* Si(001) 2x1 (rest of the surface covered with H), reaction GeH3C4H9(g) → GeH2C4H9* + H* (dissociative adsorption) at the two atoms of one dimer (bare Si and bare Si), 2.36 nm² cell: r2SCAN+rVV10 (remark: this method missed its lab check on barriers) energy barrier relative to the adsorbed reactants 0.24 eV, transition-state energy relative to the separated reactants -0.41 eV, activation barrier for the reverse reaction 2.31 eV, effective activation barrier E_eff (maximum height of any state above any preceding state) 0.24 eV
* reaction Mo(PhEt)2* → Mo(cyclo[C(CHCH3)CHCHCHCHCH])(PhEt)* + H* on Mo(110) precovered with 4.6 NH per nm², 1.75 nm² cell, PhEt: ethylbenzene: harmonic transition-state theory on RPBE//rev-vdW-DF2 (remark: may be too fast, as any rise to the separated fragments isn't counted; the reactant is unbound in this method, so this means little) 200 °C forward rate constant, log10(k/s⁻¹) 13.0, 300 °C forward rate constant, log10(k/s⁻¹) 13.0, 400 °C forward rate constant, log10(k/s⁻¹) 13.0
* CH₃C(CH₂)NH₂_ad → CH₂C(CH₂)NH₂_ad + H_ad on δ-Ni₂Si (100) (Ni-terminated, axes b < a < c): rev-vdW-DF2 (remark: not checked against measurements) ΔE_rxn (species adsorbed separately) 0.25 eV
* Sn-doped antipolar orthorhombic Pbca HfO₂ with 12.5% of the cation sites occupied by Sn, stress-free, one quasi-random Hf28Sn4O64 cell: HSE06 on r2SCAN+rVV10 geometries (remark: not checked against measurements) energy referenced to the polar Pca21 structure -7.8 meV per formula unit
* gas-phase dissociation BuPO3H2⁺ (rearranged) → nBu⁺ (rearranged) + PO(OH)2, parent molecule: butylphosphonic acid: ωB97M-V//ωB97X-D3(BJ) (remark: not checked against measurements) energy of dissociation at 0 K 2.36 eV
* ZrCl₄ adsorbate on the clean (110) face of rutile-structured SnO₂, coverage 0.78 per nm², intact: HSE06-D3//r2SCAN+rVV10 (remark: not checked against measurements; partly dissociated, with a bond stretched by over 18%; depends on the slab's thickness; at best metastable, as a reacted form is lower in r2SCAN+rVV10) adsorption energy (negative if bound) -3.53 eV
* β-Si3N4(0001) with 6.0 OH and 6.0 NH per nm², reaction O-H* + RuCpEt(CO)2 → O-RuEt(CO)2* + CpH (RuCpEt(CO)2 = dicarbonyl(cyclopentadienyl)(ethyl)ruthenium), 1.50 nm² cell: ωB97M-V//r2SCAN+rVV10 (remark: not checked against measurements; the slab has a lower form) energy of the adsorbed products relative to the separated reactants 0.41 eV, ΔE_rxn (separated reactants → separated products) 1.49 eV, reaction energy for desorption of the gaseous product 1.08 eV
* single Ru adatom on graphene under 3% of biaxial tension: rev-vdW-DF2 (remark: the same calculation in r2SCAN+rVV10 missed its lab check on metal adatoms) atomic adsorption energy with respect to the isolated atom (negative means binding) -2.195 eV
* aqueous oxidation of the Ge-H bond of GeH(GeH3)2-H (a cluster model of germanium) by H2O2 with HF, 3 further explicit waters, etchant at 1 mol/L, its parts already together, one-step oxidation: r2SCAN-D4/SMD//B3LYP-D4 (remark: this method missed its lab check) Gibbs free energy of the reactant complex relative to the separated reactants at 25 °C 24.4 kJ/mol, Gibbs energy of the transition state relative to the separated reactants (Ge-O forms, H-O forms, Ge-H breaks, O-O breaks and H transfer, 25 °C) 79.7 kJ/mol, G(product complex) − G(separated reactants) at 25 °C -345.6 kJ/mol
* dehydrated amorphous SiO₂ with strained, exposed Si sites and 1.4 free OH/nm², O atom (in C3H5O2; bonded to C) of reacted EtCOOH (split into C3H5O2 (on Si) and H (on O)), coverage 0.69 per nm²: PBEsol ΔSCF on r2SCAN+rVV10 geometries (remark: not checked against measurements; one small patch, and a learned potential made the glass; the surface is metastable, as it has a lower form; other products may be lower) core-level O 1s binding-energy shift (relative to O bonded to C in gaseous EtCOOH) -0.08 eV
* clean (0001) surface of ruthenium, C atom (bonded to 3 C and Ru; one of 2 alike) of intact adsorbed tricarbonyl(2,3-dimethylbutadiene)ruthenium, coverage 0.99 per nm²: r2SCAN on r2SCAN+rVV10 geometries (remark: at best metastable, as a reacted form is lower; a charge-transfer final state, so the main line may lie higher) final-state partial charge on C from Bader analysis, including the charge of the core hole -1.20 e, change in adsorbate Bader electron population from the ground state to the core-hole state (overestimates electron transfer) 0.83
* surface-bound CH₃C(CH₂)N on silicon-terminated NiSi₂(111): r2SCAN+rVV10//rev-vdW-DF2 (remark: the same calculation in rev-vdW-DF2 missed its lab check) formation energy referenced to gas-phase CH₄, NH₃ and H₂ 2.82 eV
* amorphous In-Ga-O with In:Ga = 3:1, In atom (neighbours O at 2.01, 2.07, 2.09 and 2.10 Å; nearest metal Ga at 3.23 Å; 4.42 Å from the defect) at an O vacancy (charge +1; the missing O was bonded to 3 In and 1 Ga; nearest metals Ga at 1.7 Å, In at 1.9 Å, In at 2.4 Å, In at 3.2 Å and Ga at 3.4 Å): HSE06 on r2SCAN geometries (remark: not checked against measurements; a learned potential made the glass; it may ionize in a larger cell; this method's Ga and In couplings were 30 to 70% too small in two measured radicals; the isotropic part lacks core polarization; this form is never the stable one in HSE06) A_iso(¹¹⁵In) 180 MHz, smallest-magnitude principal value of the ¹¹⁵In hyperfine tensor 174 MHz, principal value of A(¹¹⁵In) with the second-largest magnitude 175 MHz, ¹¹⁵In hyperfine interaction along the principal axis of strongest coupling 190 MHz
* bare Ru(0001) versus methylated amorphous SiO2 (a model of SiOCH), with 2.8 Si-CH3 and 1.4 OH per nm², initial uptake of tricarbonyl(trimethylenemethane)ruthenium after the inhibitor benzotriazole (100 Pa; a layer with a one-molecule gap in each cell wherever it stays), precursor at 10 Pa: transition-state theory on rev-vdW-DF2//r2SCAN+rVV10 (no better than guessing on published processes) (remark: this method missed its lab check on sticking probabilities; first steps on ideal surfaces, not a film's selectivity; one patch of a glass that a learned potential made; the slab may have a lower form; this approach missed its lab check on selectivity; uptake on Ru(0001) may be too high; uptake on SiOCH may be too low) log10 of the uptake rate ratio of Ru(0001) to SiOCH at 150 °C 11.3
* gaseous FeCpEt(CO), name: carbonyl(cyclopentadienyl)(ethyl)iron: ωB97M-V without VV10//ωB97X-D3(BJ) (remark: not checked against measurements; a ground state's spin is unsure) mean static electronic polarizability ⟨α⟩ 17.3 Å3
* amorphous InGaZnO4 of low density (5.24 g/cm³), O atom (neighbours Ga at 1.84 Å (which has 4 O), Zn at 1.88 Å (3 O), In at 2.15 Å (5 O); 2.98 Å from the defect) at an O vacancy (charge +2; the missing O was bonded to 1 In, 1 Ga and 1 Zn; nearest metals In at 2.2 Å, Zn at 2.2 Å, Ga at 2.8 Å, Zn at 3.1 Å and In at 3.5 Å): r2SCAN with a full core hole (remark: such values missed their lab check; a learned potential made the glass; includes a lasting rearrangement of the glass) O K-edge onset energy relative to that of the same atom in the defect-free cell 0.25 eV, O K-edge XANES centroid shift (same atom, with defect minus without) 0.12 eV
* gaseous SiH(NHMe), name: hydrido(methylamido)silicon: r2SCAN-D4//ωB97X-D3(BJ) (remark: not checked against measurements) vertical ionisation energy (VIE) 8.41 eV, adiabatic ionisation energy 8.01 eV
* Nb₃Ru₅B₂ (space group P4/mbm), r2SCAN structure: HSE06 + Boltzmann transport with a constant mean free path (remark: the same calculation in r2SCAN missed its lab check; so anisotropic that a polycrystal's value can lie far from the mean) ordinary RH at 295 K (H ∥ a, low-field limit, negative if electron-like) 7.03 ×10⁻¹⁰ m³/C, RH (ordinary, B → 0, B ∥ c, T = 295 K, negative if electron-like) 102 ×10⁻¹⁰ m³/C, orientationally averaged weak-field ordinary Hall coefficient at 295 K 38.6 ×10⁻¹⁰ m³/C
* gaseous BMe(AsH3), name: (arsine)(methyl)boron: CCSD(T)//ωB97X-D3(BJ) (remark: not checked against measurements; a ground state's spin is unsure; the ion is at best metastable) electron affinity (adiabatic) 0.13 eV
* O vacancy with added NH near the a-HfO₂/a-InGaZn₄O₇ interface, 0.2 Å into the amorphous HfO2 from interface 1: HSE06 (remark: one site in one model; a metastable level; the glass itself may hold the carrier; the passivant doesn't stay bonded at the defect; includes a wider rearrangement of the stack; this method missed its lab check) (+3/+2) charge transition level above the VBM of amorphous InGaZn₄O₇ 2.37 eV
* complex of one oxygen vacancy and one added nitrogen atom near the boundary between an amorphous Al₂O₃ film and bixbyite-phase In₂O₃(001), 1.2 Å into the amorphous Al2O3 from interface 1: HSE06 (remark: one site in one model) total spin magnetization in charge state -1 0.00 μB, shortest bond distance from the N atom, to a neighbouring Al, charge state -1 1.844 Å, IAO-based partial atomic charge on N at total charge -1 -1.06 e
* thermal ALD of Ir on Ir(111) using sequential pulses of (MeCp)Ir(CHD), O₃ and H₂, doses: 10 Pa for 2 s then 100 Pa for 10 s then 100 Pa for 10 s, with 5 s purges, chd: 1,3-cyclohexadiene: a mean-field microkinetic model on RPBE//rev-vdW-DF2 (worse than guessing on published processes) (remark: this model missed its lab check; the model has no sink for the precursor's carbon, so any that stays limits growth; etching; that may be false, as this functional puts deposition too far uphill; etching may be this functional's error) net Ir deposition per ALD cycle at 100 °C -1.5 atoms/nm², net Ir deposition per ALD cycle at 200 °C -5.8e+06 atoms/nm², net Ir deposition per ALD cycle at 300 °C -5.3e+06 atoms/nm², net Ir deposition per ALD cycle at 400 °C -4.9e+06 atoms/nm²
* Pd₂Si (space group P-62m), chemical (antisite) disorder, long-range order parameter 0.76, where 1 is ordered and 0 random: PBEsol (remark: the lattice partly rebuilt itself on relaxing; a cell changed shape, which a film might not allow; not fully relaxed) DOS at EF 0.28 states/(eV atom), per-atom energy increase over the pristine crystal 0.148 eV/atom
* the 180° domain wall on (010) in polar orthorhombic (Pca21) Hf0.5Zr0.5O2, with the tetragonal pattern kept and the polar layers in register, cations ordered in planes that alternate along c, at -3% biaxial strain across the polar axis: HSE06 on r2SCAN+rVV10 geometries (remark: not checked against measurements) calculated VBM–CBM gap (of a single domain, on the supercell's k-mesh) 5.62 eV, calculated VBM–CBM gap (with the walls, on the supercell's k-mesh) 5.46 eV, VBM shift relative to a single domain 0.16 eV, conduction band offset relative to a single domain 0.01 eV